First-principles data

Q: What does r²SCAN+rVV10 give for the reaction Sr-O + H2O → Sr-OH + H-O of one molecule with one Sr-O bond in glassy SrTiO3 (at one 2.76 Å bond picked for a low transition state, with the attacked Sr bonded to 7 O, and the leaving O to 2 Ti and 2 Sr at angles of 93°, 95° and 135° to the bond, before the molecule comes) (remark: a learned potential made the glass)?
A: The partial charge of the attacked strontium from Bader analysis is 1.65 e and the AIM charge on the departing oxygen atom is -1.33 e.